| Crystal | System | Method | Remark | Equilibrium charge state over the entire bandgap of amorphous InGaZnO₄ [e] |
|---|---|---|---|---|
| oxygen-vacancy–fluorine complex near the amorphous SiO₂/amorphous InGaZnO₄ interface (model no. 2) | 0.5 Å into the amorphous SiO2 from interface 2 | hybrid DFT (HSE06) | one site in one model; shallow levels aren't counted; includes a wider rearrangement of the stack | 1 |